DFT results

Within r²SCAN ΔSCF on r²SCAN+rVV10 geometries, a surface Mo atom (bonded to 10 Mo, and to O of the adsorbate; level with the adsorbate-free surface's top heavy atom; one of 3 alike) beside intact adsorbed CF3COOH on bare Mo(110) (coverage 0.89 per nm²) (remark: its lab check passed, but had no case like this) is found to have a Mo 3d5/2 BE (vs. E_F, one-point calibration to experiment) of 227.85 eV, a Mo 3d5/2 core-level shift with respect to the substrate line of -0.04 eV, a Mo 3d5/2 initial-state shift vs. the substrate line of 0.11 eV and a screening component of the substrate-referenced molybdenum 3d5/2 binding-energy shift of -0.15 eV.